formula, case, method, remark, result
one antimony atom incorporated substitutionally on the titanium sublattice 1.3 Å beneath the C49-TiSi₂(021) surface terminated by silicon, "a < c < b, Sb relaxes away from the substitutional site", r²SCAN+rVV10 on rescaled rev-vdW-DF2 geometries, the same calculation in rev-vdW-DF2 missed its lab check on pure metals; the real surface would probably be partly covered by its own adatoms, "Sb-on-Ti defect formation energy E_f (chemical potentials: gas-phase SbH₃ − 3/2 H₂ for Sb, elemental solid for Ti) 1.07 eV"
Sb substituting for one Si atom at a depth of 2.6 Å in Si/Ti-terminated Ti₅Si₃(0001), -, BEEF-vdW on rescaled rev-vdW-DF2 geometries, the same calculation in rev-vdW-DF2 missed its lab check on pure metals, "Sb-on-Si defect formation energy E_f (chemical potentials: gas-phase SbH₃ − 3/2 H₂ for Sb, elemental solid for Si) -0.23 eV; segregation energy relative to the equivalent site 5.1 Å below the surface (negative if this site is favored) -0.03 eV"